Calculated properties

Compound  Symmetry  System  Method  Result  measured
ordered SnGe0.5Si1.5N4  Pm  -  PET-OMat-S (machine-learned potential)  θD from elastic constants 512.2 K  -
Al4TeSeS2  P3m1  at 6 GPa  r2SCAN+D3(BJ)  conduction-band effective mass 0.60 m_0  -
face-centered cubic Mg  -  -  GGA-PBEsol  density ρ 1.778 g cm⁻³; average nearest-neighbour interatomic distance 3.178 Å; cell parameter a 4.495 Å; smallest separation between any magnesium atom and another atom 3.178 Å  Mg (hex, P63/mmc): density = 1.74 g/cm³
Cu3AsSe4  I-42m  -1% biaxial strain in the (001) plane  DFT-LDA  average DOS within approximately ±0.2 eV of the Fermi level 0.304 states/eV per atom; strain energy per atom 1.030 meV atom⁻¹; half-trace of the in-plane stress tensor (compression negative) -0.782 GPa  -